Computed values

[r2SCAN] CaBe2N2 [No. 140], neutral vacancy on the N sublattice, in the nitrogen-rich limit: defect formation enthalpy ΔHf = 4.62 eV